Simulation summary

ordered Cd₀.₅Mg₀.₅S₀.₇₅Te₀.₂₅ (space group P3m1); PET-OMat-S (machine-learned potential) (remark: without LO-TO splitting); top optical phonon: 337 cm⁻¹
W₂Ta₄HfC₇ (space group R3m); DFT-r2SCAN; density of states within about 0.4 eV of the Fermi level: 0.324 states/eV per atom